DFT results

We ran r²SCAN on Cd2PI(11-20) surface (R3m) (8.7 Å thick layer) and found that its VBM depth below vacuum is 5.49 eV.
When Al2PAs(11-20) surface (P3m1) (9.9 Å thick layer) is calculated with GGA-PBE, the VBM depth below vacuum is 5.56 eV.
When HgCdTe2(11-20) surface (P3m1) (9.2 Å thick layer) is calculated with r²SCAN, the VBM depth below vacuum is 5.45 eV.
We ran GGA-PBE on Al5P4As(11-20) surface (R3m) (3.9 Å thick layer) and found that its VBM depth below vacuum is 5.95 eV.
We ran GGA-PBEsol on In3NAs2(11-20) surface (P3m1) (8.1 Å thick layer) and found that its VBM depth below vacuum is 5.05 eV.
We ran LDA on the (010) surface of SnGeTe2 (Cm) (8.6 Å film) and found that its VBM depth below vacuum is 4.62 eV.
When a 2D sheet of BiSb3Se2Te3S is calculated with GGA-PBEsol (remark: doubtful), the VBM depth below vacuum is 4.99 eV.
When a 2D sheet of Bi2Te3 (R-3m) (1 monolayer) is calculated with LDA, the VBM depth below vacuum is 5.40 eV. Experimentally, Bi2Te3 (R-3m) has an ionisation energy of 5.3 eV (photoemission threshold).
We ran GGA-PBE on monoclinic ZrO2(0 1 0) surface (5.2 Å thick layer) and found that its VBM depth below vacuum is 3.79 eV.
When a sheet of CdCl2 (R-3m) (4 layers) is calculated with HSE06@PBE, the VBM depth below vacuum is 8.92 eV.
When ZrSiC2(11-20) surface (R3m) (9.9 Å thick layer) is calculated with GGA-PBE, the VBM depth below vacuum is 3.60 eV.
When the (010) surface of Ga5As3Sb2 (Cm) (6.3 Å film) is calculated with GGA-PBE, the VBM depth below vacuum is 4.85 eV.